Cu + Br system (two neutral atoms in free space), lowest electronic state found, the interaction energy over the bare nuclei's repulsion | scalar-relativistic r²SCAN (remark: not checked against measurements) | Coulomb screening factor for atoms 1.2 Å apart: 0.00300 | Coulomb screening factor for atoms 1.3 Å apart: 0.00193 | Coulomb screening factor for atoms 1.4 Å apart: 0.00116 | Coulomb screening factor for atoms 1.5 Å apart: 0.000611 | Coulomb screening factor for atoms 1.6 Å apart: 0.000219 | Coulomb screening factor for atoms 1.8 Å apart: -0.000247
Li + Hf system (two neutral atoms in free space), lowest electronic state found, the interaction energy over the bare nuclei's repulsion | scalar-relativistic r²SCAN (remark: not checked against measurements) | Coulomb screening factor for atoms 0.125 Å apart: 0.366 | Coulomb screening factor for atoms 0.15 Å apart: 0.314 | Coulomb screening factor for atoms 0.2 Å apart: 0.232 | Coulomb screening factor for atoms 0.25 Å apart: 0.175 | Coulomb screening factor for atoms 0.3 Å apart: 0.137 | Coulomb screening factor for atoms 0.35 Å apart: 0.109
Xe + Pt system (two neutral atoms in free space), lowest electronic state found, the interaction energy over the bare nuclei's repulsion | scalar-relativistic r²SCAN (remark: not checked against measurements; lacks spin-orbit coupling, which matters here) | Coulomb screening factor for atoms 1.2 Å apart: 0.00275 | Coulomb screening factor for atoms 1.3 Å apart: 0.00190 | Coulomb screening factor for atoms 1.4 Å apart: 0.00131 | Coulomb screening factor for atoms 1.5 Å apart: 0.000893 | Coulomb screening factor for atoms 1.6 Å apart: 0.000597 | Coulomb screening factor for atoms 1.8 Å apart: 0.000240
O + Mn system (two neutral atoms in free space), lowest electronic state found, the interaction energy over the bare nuclei's repulsion | scalar-relativistic r²SCAN (remark: not checked against measurements) | Coulomb screening factor for atoms 0.125 Å apart: 0.426 | Coulomb screening factor for atoms 0.15 Å apart: 0.372 | Coulomb screening factor for atoms 0.2 Å apart: 0.283 | Coulomb screening factor for atoms 0.25 Å apart: 0.219 | Coulomb screening factor for atoms 0.3 Å apart: 0.173 | Coulomb screening factor for atoms 0.35 Å apart: 0.141
As + Rb system (two neutral atoms in free space), lowest electronic state found, the interaction energy over the bare nuclei's repulsion | scalar-relativistic r²SCAN (remark: not checked against measurements) | Coulomb screening factor for atoms 2.2 Å apart: 0.000190 | Coulomb screening factor for atoms 2.4 Å apart: 2.45e-05 | Coulomb screening factor for atoms 2.6 Å apart: -8.61e-05 | Coulomb screening factor for atoms 2.8 Å apart: -0.000148
an isolated pair of neutral Li and Au atoms, lowest electronic state found, the interaction energy over the bare nuclei's repulsion | scalar-relativistic r²SCAN (remark: not checked against measurements) | Coulomb screening factor for atoms 0.9 Å apart: 0.0134 | Coulomb screening factor for atoms 1 Å apart: 0.00936 | Coulomb screening factor for atoms 1.1 Å apart: 0.00642 | Coulomb screening factor for atoms 1.2 Å apart: 0.00428 | Coulomb screening factor for atoms 1.3 Å apart: 0.00270 | Coulomb screening factor for atoms 1.4 Å apart: 0.00152
Ar + Lu system (two neutral atoms in free space), lowest electronic state found, the interaction energy over the bare nuclei's repulsion | scalar-relativistic r²SCAN (remark: not checked against measurements) | Coulomb screening factor for atoms 0.7 Å apart: 0.0210 | Coulomb screening factor for atoms 0.8 Å apart: 0.0148 | Coulomb screening factor for atoms 0.9 Å apart: 0.0104 | Coulomb screening factor for atoms 1 Å apart: 0.00749 | Coulomb screening factor for atoms 1.1 Å apart: 0.00548 | Coulomb screening factor for atoms 1.2 Å apart: 0.00405
Ir + Bi system (two neutral atoms in free space), lowest electronic state found, the interaction energy over the bare nuclei's repulsion | scalar-relativistic r²SCAN (remark: not checked against measurements; lacks spin-orbit coupling, which matters here) | Coulomb screening factor for atoms 1.2 Å apart: 0.00209 | Coulomb screening factor for atoms 1.3 Å apart: 0.00147 | Coulomb screening factor for atoms 1.4 Å apart: 0.00102 | Coulomb screening factor for atoms 1.5 Å apart: 0.000693 | Coulomb screening factor for atoms 1.6 Å apart: 0.000448 | Coulomb screening factor for atoms 1.8 Å apart: 0.000150
Cu + Ru system (two neutral atoms in free space), lowest electronic state found, the interaction energy over the bare nuclei's repulsion | scalar-relativistic r²SCAN (remark: not checked against measurements) | Coulomb screening factor for atoms 0.7 Å apart: 0.0216 | Coulomb screening factor for atoms 0.8 Å apart: 0.0143 | Coulomb screening factor for atoms 0.9 Å apart: 0.00966 | Coulomb screening factor for atoms 1 Å apart: 0.00661 | Coulomb screening factor for atoms 1.1 Å apart: 0.00449 | Coulomb screening factor for atoms 1.2 Å apart: 0.00302
an isolated pair of neutral Be and Ta atoms, lowest electronic state found, the interaction energy over the bare nuclei's repulsion | scalar-relativistic r²SCAN (remark: not checked against measurements) | Coulomb screening factor for atoms 0.15 Å apart: 0.309 | Coulomb screening factor for atoms 0.2 Å apart: 0.227 | Coulomb screening factor for atoms 0.25 Å apart: 0.172 | Coulomb screening factor for atoms 0.3 Å apart: 0.134 | Coulomb screening factor for atoms 0.35 Å apart: 0.107 | Coulomb screening factor for atoms 0.4 Å apart: 0.0854
an isolated pair of neutral Ga and Bi atoms, lowest electronic state found, the interaction energy over the bare nuclei's repulsion | scalar-relativistic r²SCAN (remark: not checked against measurements; lacks spin-orbit coupling, which matters here) | Coulomb screening factor for atoms 1.1 Å apart: 0.00398 | Coulomb screening factor for atoms 1.2 Å apart: 0.00274 | Coulomb screening factor for atoms 1.3 Å apart: 0.00189 | Coulomb screening factor for atoms 1.4 Å apart: 0.00131 | Coulomb screening factor for atoms 1.5 Å apart: 0.000893 | Coulomb screening factor for atoms 1.6 Å apart: 0.000600
an isolated pair of neutral As and Cd atoms, lowest electronic state found, the interaction energy over the bare nuclei's repulsion | scalar-relativistic r²SCAN (remark: not checked against measurements) | Coulomb screening factor for atoms 0.7 Å apart: 0.0232 | Coulomb screening factor for atoms 0.8 Å apart: 0.0164 | Coulomb screening factor for atoms 0.9 Å apart: 0.0114 | Coulomb screening factor for atoms 1 Å apart: 0.00785 | Coulomb screening factor for atoms 1.1 Å apart: 0.00538 | Coulomb screening factor for atoms 1.2 Å apart: 0.00371